{"compound": "Ta4FeCu", "space_group": "P4/mcc", "system": "Cr substituting for Fe, 1 in 4", "method": "DFT-PBEsol", "DOS within ~0.4 eV of E_F [states/eV per atom]": 1.037, "spin polarization ratio near the Fermi energy [%]": 0.90, "net spin magnetisation per cell [μ_B]": 2.509, "largest on-site spin moment [μ_B]": 0.719}
{"compound": "InAu2Sb", "space_group": "P-6m2, hexagonal", "system": "neutral Au_In defect, periodic cell with 32 atoms", "method": "r2SCAN-L", "DOS within ~0.4 eV of E_F [states/eV per atom]": 0.327}